DFT results

Compound & Symmetry & Case & Method & Remark & Result & lab value \\
\hline
MgTi$_{2}$Rh$_{2}$Sn$_{2}$ & I-42d, no. 122 & gap: G0W0, wavelength: 589, thickness: 30 & r²SCAN with independent particles and G0W0's gap, where absorption reaches 1 per μm & by direct transitions alone, 0.27 eV above the indirect gap & threshold energy hν for an absorption coefficient of 1 per micron 1.28 eV & - \\
SrAlSn & P6$_{3}$mc, no. 186 & - & linear response in PBEsol & - & λ 0.54 & - \\
Zn$_{2}$TiSnO$_{6}$ & R3, no. 146 & - & r²SCAN+rVV10 & - & theoretical density 6.13 g/cm3; signed distance to the hull of all other phases (positive above) 37 meV per atom; cohesive energy of the solid 5.09 eV/atom & - \\
CdBrCl & P3m1, no. 156 & - & rev-vdW-DF2 & - & volume 27 Å³/atom & - \\
Cu$_{2}$MoSe$_{4}$ & I-42m, no. 121 & - & DFT-HSE06 & - & theoretical band gap 1.7 eV & - \\
lithium nitrate (LiNO₃) & R-3c & - & r²SCAN+rVV10 & - & theoretical density 2.48 g/cm3; signed distance to the hull of all other phases (positive above) -281 meV per atom; cohesive energy of the solid 4.06 eV/atom & density 2.38 g/cm³ (given as specific gravity) \\
Ca2H2(CN2) & P-3m1 & - & r²SCAN+rVV10 & - & theoretical density 2.10 g/cm3; signed distance to the hull of all other phases (positive above) 22 meV per atom; cohesive energy of the solid 4.65 eV/atom & - \\
antifluorite diberyllium boride & Fm-3m, no. 225 & - & linear response in PBEsol & - & λ 0.54 & - \\
MgB & P63/mmc & - & r²SCAN+rVV10 & - & formation enthalpy -0.1 eV/atom & - \\
SrHSeBr & C2/m, no. 12 & - & DFT-HSE06 & - & theoretical band gap 4.2 eV & - \\
potassium perrhenate (KReO$_{4}$) & I4$_{1}$/amd, no. 141 & - & DFT-r2SCAN & - & static k value 4 & - \\
Ba(SeH)2 & P212121 & - & r²SCAN+rVV10 & - & volume 25 Å³/atom & - \\
indium (In) & C2/m, no. 12 & - & r²SCAN+rVV10 & - & net magnetic moment μ 0.0 μ_B/atom & - \\
Li2Sr2As2Te & R-3m & - & DFT-PBE & - & theoretical density 4.19 g/cm3; signed distance to the hull of all other phases (positive above) 45 meV per atom; cohesive energy of the solid 3.17 eV/atom & - \\
NaLi$_{3}$H$_{4}$ & Cmmm, no. 65 & - & r²SCANh & - & formation enthalpy -0.4 eV/atom & - \\
SrCu & P63/mmc & compare: elements & DFT (LDA) & - & volume in the local-density approximation 28.30 Å³/atom; LDA formation energy -0.074 eV/atom & - \\